Formula & Symmetry & Method & net magnetization [μB per atom] \\
\hline
In2Se2S & R3m & rev-vdW-DF2 & 0.00 \\